Calculated properties

Task: estimate the ωB97M-V//ωB97X-D3(BJ) result for gaseous Zr(NEtMe) (name: (ethylmethylamido)zirconium) (remark: a ground state's spin is unsure).
Answer: Zr 5s AO contribution to the ionized MO (vertical ionization) 86 %, Zr 4d AO contribution to the ionized MO (vertical ionization) 9 % and hole-orbital RMS radius (vertical ionisation) 2.1 angstrom

Q: What does ωB97M-V//ωB97X-D3(BJ) give for gaseous Zr(OiPr) (name: isopropoxozirconium)?
A: The Zr 5s AO contribution to the ionized MO (vertical ionization) is 87 %, the Zr 4d AO contribution to the ionized MO (vertical ionization) is 9 %, the portion of the vertically ionised orbital falling outside the shells occupied in the free atoms is 4 % and the hole-orbital RMS radius (vertical ionisation) is 2.1 angstrom.